Calculations on KLuP$_{2}$S$_{6}$ [P$\bar{1}$] with r2SCAN meta-GGA yield an enthalpy of formation of -1.09 eV/atom. With r2SCAN meta-GGA, we obtain for La$_{5}$Cu [C2/m] an enthalpy of formation of -0.03 eV/atom. With r2SCAN meta-GGA, we obtain for Nb2PtAl3 [P63/mmc] an enthalpy of formation of -0.77 eV/atom. Calculations on CaPdBi [Pnma] with r2SCAN meta-GGA yield an enthalpy of formation of -0.82 eV/atom.